{"formula": "SnGeBi4Te8", "sg": "C2/m", "xc": "vdW-DF-C09", "calculated Eg [eV]": 0.43}
{"formula": "AlIn", "sg": "P4/mmm", "xc": "DFT (PBEsol)", "electronic DOS in a window of about ±0.4 eV centered on the Fermi energy [states/eV per atom]": 0.437, "maximum phonon frequency at Γ (simulation cell) [cm^-1]": 191.6, "ħω_p (directional average) [eV]": 11.89, "intraband plasma energy for polarisation parallel to the basal plane [eV]": 11.41, "ωp ∥ c [eV]": 12.81, "direction-averaged ρλ [10⁻¹⁶ Ω m²]": 5.751}
{"formula": "Sb2Te3", "sg": "R-3m", "case": "2D sheet, 3 monolayers", "xc": "hybrid DFT (HSE06)", "calculated Eg [eV]": 0.43, "observed": "bulk Sb2Te3 (R-3m): band gap = 0.3 eV (300 K)"}
{"formula": "In3GaSe4", "sg": "Pm", "case": "sheet, 1 layer", "xc": "optB88-vdW", "cleaving energy [J m-2]": 0.32}
{"formula": "Zn2PI", "case": "2D sheet", "xc": "DFT (PBE)", "a [Å]": 4.092, "out-of-plane distance between the outermost atoms [Å]": 3.854}
{"formula": "Ga3Al3AsP2Sb3", "sg": "P31m", "xc": "PET-MAD-S 1.6+D3(BJ) (machine-learned potential)", "E_form [eV per atom]": -0.35}
{"formula": "GeIn2Te4", "case": "As_{Te} (3-fold site) in a sheet, on 1 of 16 sublattice sites", "xc": "DFT (PBEsol)", "electronic DOS in a window of about ±0.4 eV centered on the Fermi energy [states/eV per atom]": 0.319}
{"formula": "CuZnO2", "sg": "P3m1", "case": "neutral Zn-on-Cu antisite (site 3 of 3), 48-atom cell, from the pure elements", "xc": "MACE-MPA-0 (machine-learned potential)", "formation enthalpy [eV]": -1.83}